First-principles data

orthorhombic In2TaVO8 [Amm2] was studied in PET-MAD-S 1.6 (machine-learned potential), where its isotropic aggregate V_S equals 2.671 km s⁻¹ and its elastic-constant Debye temperature T_D equals 366.4 K.
cubic ZnNi3O4 [Pm-3m] was studied in PET-OMat-S (machine-learned potential) (remark: not the ground state), where its isotropic aggregate V_S equals 3.532 km s⁻¹ and its elastic-constant Debye temperature T_D equals 552.5 K.
cubic Ni3Ir [Pm-3m] was studied in DFT (PBE), where its isotropic aggregate V_S equals 2.870 km s⁻¹ and its elastic-constant Debye temperature T_D equals 419.4 K.
cubic Al3InN4 [P-43m] was studied in SevenNet-l3i5 (machine-learned potential), where its isotropic aggregate V_S equals 4.595 km s⁻¹ and its elastic-constant Debye temperature T_D equals 669.1 K.